Computed values

At the r2SCAN ΔSCF on r2SCAN+rVV10 geometries level, a surface O atom (bonded to 2 La, and to Hf of the adsorbate; 0.3 Å below the adsorbate-free surface's top heavy atom) beside the adsorbed product of the step O-H* + Hf(NMe2)4 → O-Hf(NMe2)3* + HNMe2 on La2O3(0001) (hexagonal, hydroxylated, 10.0 OH/nm²) (coverage 0.83 per nm²) (remark: its lab check passed, but had no case like this; one of several forms of this termination; the surface is metastable, as it has a lower form; the substrate's O line converged slowly; the product may have lower forms; a little less sure, as it converged slowly) shows an O 1s binding energy shift relative to the substrate peak of 0.25 eV and a ΔBE_final(O 1s) vs. substrate peak of 0.28 eV.